Simulation summary

Calculations on BeZn3S3Se [Cm] with GGA-PBEsol yield a m_h* (harmonic average over directions) of 0.462 m_e, a G_Hill of 36.54 GPa, a Hill-averaged Young's modulus of 94.78 GPa, a ν_H of 0.297 and a polycrystalline longitudinal sound velocity of 5.469 km s⁻¹. Calculations on NiGe2F6 [C2/m] with rev-vdW-DF2 yield a volume of 15 A^3/atom.